Computed values

Crystal & Symmetry & Case & Method & Remark & Result \\
\hline
N on Si's site with added H near the interface of nitrided SiO2 on Si(001) & - & 2.6 Å into the Si from interface 1 & HSE & one site in one model; the passivant doesn't stay bonded at the defect & integrated spin density in charge state 0 0.00 Bohr magnetons \\
amorphous gallium zinc oxide with an atomic Ga:Zn ratio of 1:1 & - & O atom (bonded to 2 Ga and 1 Zn; 3.71 Å from the defect) at interstitial H (charge -1; as a hydroxyl; nearest metals Zn at 2.2 Å, Zn at 2.3 Å, Ga at 2.4 Å, Ga at 2.5 Å and Zn at 2.6 Å) & r²SCAN & not checked against measurements; a learned potential made the glass; metals trap two of the electrons; includes a lasting rearrangement of the glass; without the cell's charged background, about 0.2 eV higher per unit of positive charge; with the core hole its sign may differ & initial-state O 1s binding energy relative to the average for oxygen in the defect-free film 0.69 eV; initial-state ΔBE(O 1s) vs. the same atom without the defect 0.31 eV \\
(OH + H)/Si(100)-(2×1) (one pair per dimer, all OH on one side of the row) & - & F atom (in F2S, which has no bond to the surface; bonded to S; one of 2 alike) of reacted SF4 (split into F2S (with no bond to the surface) and 2 × F (on Si)), coverage 0.85 per nm² & r²SCAN on r²SCAN+rVV10 geometries & the surface is metastable, as it has a lower form; other products may be lower & net Bader charge of the fluorine atom in the ground state -0.66 e; peak-to-peak variation of the initial-state fluorine 1s shift among like atoms 0.12 eV \\
amorphous indium gallium oxide with an atomic In:Ga ratio of 1:1 & - & O atom (bonded to 1 In and 2 Ga; 3.74 Å from the defect) at an O vacancy (charge 0; the missing O was bonded to 1 In and 2 Ga; nearest metals Ga at 1.4 Å, In at 1.9 Å, Ga at 2.2 Å, In at 3.6 Å and Ga at 3.7 Å) & LAK on r²SCAN geometries & such values missed their lab check; a learned potential made the glass & ¹⁷O QCC (C_Q) 4.88 MHz \\
wurtzite aluminum nitride & P6₃mc, #186 & substitutional chromium impurity at the aluminum site (Cr_Al), charge -1, spin 2, about C3v symmetry, nucleus: Al with 4 N at 1.83 to 1.91 Å, 3.12 Å from the atom with the most spin, mean of 6 alike & DD-PBE0 on HSE06 geometries & the isotropic part lacks core polarization & ²⁷Al isotropic hyperfine coupling constant 4.13 MHz; b(²⁷Al) = (A_∥ − A_iso)/2 0.56 MHz \\
reaction SiCl* → Cl* + Si* on Si-terminated tetragonal WSi2(112) precovered with 14.5 Si per nm² & - & 1.24 nm² cell & r²SCAN+rVV10//rev-vdW-DF2 & not checked against measurements; the surface itself rearranges; the layer rearranges into a lower form than its reference; the search may have missed a lower arrangement of the layer & reaction energy with each species adsorbed separately -0.19 eV \\
tetragonal zirconia & - & substitutional erbium impurity at the zirconium site (Er_Zr) & r²SCAN with HSE06 band edges & this method missed its lab check & q_max (stable charge states) 1 e; q_min (lowest stable charge state) -1 e \\
polar orthorhombic (Pca21) HfO₂ with Gd on 6.25% of the cation sites and compensating vacancies on 1.56% of the O sites & - & (001) film at +1% biaxial strain, one quasi-random Hf30Gd2O63 cell, uniform polarization reversal with oxygen crossing the cation planes, through Pbcm & r²SCAN+rVV10 & - & anion switching displacement relative to the cations (mean) 0.710 Å; anion effective charge Z_eff averaged over its displacement -2.06 e \\
Hf at the Mo(001)/TiN(001) coincidence interface & - & one solute atom per 0.79 nm², matched at 8:9 surface cells, rotated by 45°, TiN strained by -0.7% and -0.7% & GGA-PBEsol & the same calculation in r2SCAN missed its lab check; an idealized interface, with no sites tried inside the TiN & Rice-Wang change in work of separation per solute atom, solute on the TiN fracture surface (negative if embrittling) 4.67 eV \\
bare Ge(100) in the p(2×2) buckled-dimer reconstruction & - & O atom (bonded to C and Al, and to Ge of the surface) of intact adsorbed AlMe2(OiPr), coverage 0.78 per nm² & PBEsol ΔSCF on r²SCAN+rVV10 geometries & its lab check passed, but had no case like this & BE(O 1s) relative to E_vac of the surface prior to adsorption (single-line experimental calibration) 536.74 eV \\
CuAu-I Ga₀.₅Al₀.₅As & - & substitutional palladium impurity at the gallium site (Pd_Ga), an ordered alloy & DD-RSH-CAM & - & nearest-neighbor Pd-As distance (charge state +1) 2.45 Å; Δr(Pd) from the lattice site, q = +1 0.03 Å; nearest-neighbor Pd-As distance (charge state 0) 2.44 Å; Δr(Pd) from the lattice site, q = 0 0.07 Å; nearest-neighbor Pd-As distance (charge state -1) 2.46 Å; Δr(Pd) from the lattice site, q = -1 0.07 Å \\
the reaction RuO(EtCp)* → RuO* + (EtCp)* on Ru(10-11) & - & - & r²SCAN+rVV10//rev-vdW-DF2 & the same calculation in rev-vdW-DF2 missed its lab check; DFT didn't follow the whole path & activation energy (E_a) relative to the adsorbed reactant state 1.20 eV \\
Ir(111) surface, no adsorbates or surface termination groups & - & reaction OMe* → H2C=O* + H* (ligand's decomposition on a metal; following MeOH → OMe* + H), 1.02 nm² cell & transition-state theory on r²SCAN+rVV10 & - & log10[k(100 °C)/s⁻¹] 11.1; log10[k(200 °C)/s⁻¹] 11.4; log10[k(300 °C)/s⁻¹] 11.6; log10[k(400 °C)/s⁻¹] 11.8 \\
zinc-blende ZnSe & F4̄3m, #216 & defect pair of a zinc vacancy defect and a substitutional aluminum impurity at the zinc site (v_Zn–Al_Zn), in its lowest form at each charge & DD-r²SCAN & not checked against measurements & trap level E_t − E_v (0/-) 0.53 eV; pressure coefficient of the energy separation from the VBM up to the (0/-1) level -23 meV/GPa; pressure coefficient of E_C − ε(0/-1) 93 meV/GPa \\
interstitial O near the interface of amorphous HfO2 on monolayer MoS2 & - & 3.7 Å into the amorphous HfO2 from interface 2, bonded to 1 Hf + 1 O at charge +1, bonded to 3 Hf at charge -2 & r²SCAN+rVV10 & one site in one model; a metastable level in HSE06; the defect moves or rebonds away from this site; not converged with the cell's size; its depth differs with its charge; the same calculation in HSE06 missed its lab check & trap energy above the valence band of 1L MoS₂, 0/-1 transition 1.43 eV \\
monoclinic hafnium oxide & - & defect pair of an oxygen vacancy defect and a substitutional carbon impurity at the oxygen site (v_O–C_O), on the O site with 4 Hf neighbours at a mean 2.20 Å and the O site with 3 Hf neighbours at a mean 2.08 Å, net spin 0 μB at charge +2 and 1 μB at charge +1, in a metastable form at charge +2 & DD-r²SCAN & one charge is never the lowest (negative U) & ΔQ (+2/+1) 5.78 amu^½ Å; largest atom displacement on changing charge state, +2/+1 0.65 Å \\
the aqueous oxidation of the Si-Si bond of SiH(SiH3)2-SiH3 (a cluster model of silicon) by H2O2 with H3O⁺ & - & 3 further explicit waters, etchant at 1 mol/L, its parts already together, one-step oxidation & ωB97M-V/SMD//B3LYP-D4 & this method missed its lab check & log₁₀(k_TST/s⁻¹) per bond (25 °C, [preassociated etchant] = 1 M) -10.7 \\
rutile-structured TiO₂ with Ti-site co-substitution of 1 Sc and 1 Sb per 16-f.u. supercell & - & lowest arrangement found, stress-free, space group Fmm2, the ideal rutile cell's axes a ≤ b, single domain at 0 K and fixed strain & r²SCAN+rVV10 with PBEsol's Born charges and ε∞ & this method missed its lab check; a very soft mode makes the permittivity uncertain along one axis; functionals disagree over twofold along one direction; functionals disagree on whether it's polar; the cell is polar, so this may be a frozen ferroelectric's response; its symmetry isn't settled; undoped rutile TiO2 comes out much too soft & static relative permittivity ε_r (lowest principal value) 740; principal static dielectric constant ε_2 (ε_1 ≤ ε_2 ≤ ε_3) 1380; lower bound on the highest principal static permittivity 1100 \\
β-Si₃N₄(0001) bearing 6.0 NH₂ groups and 6.0 NH groups per nm² & - & reaction N-H* + Hf(OMe)4 → N-Hf(OMe)3* + MeOH (first ligand exchange), 1.50 nm² cell & r²SCAN+rVV10 & this method missed its lab check on barriers; the path ends above the lowest product, and the step's own rise may be far lower & overall activation energy, largest rise from any state to a later one, with desorption included 1.37 eV \\
hydroxyl-covered (0001) face of alpha-Al₂O₃ with 15.3 bridged OH groups/nm² & - & band of the rock of CH3 bonded to Si (mixed with the antisymmetric Si-C stretch of CH3 bonded to Si; Al-O stretch of OH bonded to two Al; the 3rd highest in wavenumber of 3 such; 2 modes per cell) at the reacting site after the step O-H* + SiMe3(NMe2) → O-SiMe3* + HNMe2, 1.4 nm² cell & r²SCAN+rVV10 & not checked against measurements; the product may have lower forms & IR band intensity per simulation cell (electric field along the surface normal) 10 km/mol \\
GaMe3 adsorbed on bare ZrN(100) & - & coverage 0.73 per nm², intact & r²SCAN+rVV10 & this method missed its lab check & electronic adsorption energy ΔE_ads, exothermic negative -1.97 eV \\
TiN (titanium nitride) & Fm3̄m, #225 & carbon trapped by the nitrogen vacancy, C next to 6 Ti, including the vacancy's formation, C taken from CH4 with release of H2, removed N referred to the pure element & r²SCAN+rVV10 on rescaled r²SCAN geometries & not checked against measurements & solution energy E_sol excluding zero-point energy 2.92 eV; impurity solution energy after r2SCAN zero-point correction 2.38 eV \\
gaseous Hf(tBu)Cl3 & - & name: (tert-butyl)trichlorohafnium & binary-encounter-Bethe (BEB) theory on G0W0 levels//ωB97X-D3(BJ) & not checked against measurements & ionization rate constant K_iz for Maxwellian electrons at T_e = 2 eV 5.1e-16 m³/s; ionization rate constant K_iz for Maxwellian electrons at T_e = 3 eV 4.7e-15 m³/s; ionization rate constant K_iz for Maxwellian electrons at T_e = 5 eV 3.4e-14 m³/s; ionization rate constant K_iz for Maxwellian electrons at T_e = 10 eV 1.8e-13 m³/s \\
CH₂CHCH* → CHCHCH* + H* on Al/Cu-terminated η2-CuAl(001) (axes b < c < a) & - & - & harmonic transition-state theory on rev-vdW-DF2 & this method missed its lab check on barriers & log10 of the rate constant of the forward reaction in s⁻¹ at 200 °C 2.4; log10 of the rate constant of the forward reaction in s⁻¹ at 300 °C 4.2; log10 of the rate constant of the forward reaction in s⁻¹ at 400 °C 5.5; log₁₀(k_−1/s⁻¹), reverse step, per site with θ = 1 for each reacting adsorbate, T = 300 °C 6.1 \\